compound & case & theory & remark & initial-state O 1s binding-energy shift (relative to its element's mean in the defect-free film) [eV] & initial-state O 1s binding-energy shift (relative to the same atom without the defect) [eV] \\
\hline
a-InGaZnO$_4$ (cooling rate 3 K/ps) & O atom (bonded to 3 In and 1 Zn; 3.80 Å from the defect) at an O vacancy holding one H (charge -1; as H on metal; the missing O was bonded to 2 In and 1 Ga; nearest metals Ga at 1.7 Å, In at 1.8 Å, In at 2.2 Å, Ga at 3.3 Å and Zn at 3.5 Å) & r2SCAN & not checked against measurements; a learned potential made the glass; it may ionize in a larger cell; metals trap two of the electrons, and in HSE06 such forms are almost never as stable as charge +1; without the cell's charged background, about 0.2 eV higher per unit of positive charge; with the core hole its sign may differ & -0.14 & -0.28 \\